First-principles data

cubic lanthanum oxide, Pt_La center, 24d site, 6-fold O coordination, mean distance 2.45 Å; DFT (r2SCAN); platinum Bader net charge at a total defect charge of -3: -0.21 e
the reaction CH3CH2I* → CH3CHI* + H* on Ru(0001) precovered with 9.8 CO per nm², 1.02 nm² cell; harmonic transition-state theory on optB88-vdW//rev-vdW-DF2 (remark: the same calculation in rev-vdW-DF2 missed its lab check on clean surfaces' barriers; any barrier to entering the layer is left out; further bonds break past the saddle); log10 of the reactive sticking probability at 300 °C, assuming no blocking by the layer: -3.8
bond cleavage in AlCl3* yielding AlCl2* and Cl* on the Al/Rh-terminated (110) facet of RhAl decorated with Rh adatoms at 15.8 nm⁻², A = 1.01 nm²; r2SCAN+rVV10//rev-vdW-DF2 (remark: the same calculation in rev-vdW-DF2 missed its lab check on clean surfaces' barriers; an adsorbed state may be short-lived); forward activation barrier from the adsorbed reactant: 0.13 eV
ZrSi2 (zirconium disilicide) in Cmcm, Y diffusing by the vacancy mechanism, on Zr's site, paired with a Zr vacancy, axes c < a < b; DFT (r2SCAN); Bader charge on Y at the saddle point: 1.61 e; magnetic moment of Y at the transition state: 0 μB; saddle-point relaxation volume: 14.8 Å3; shortest Y-Si interatomic distance at the saddle point: 2.75 angstrom; shortest Y-Zr interatomic distance at the saddle point: 3.36 angstrom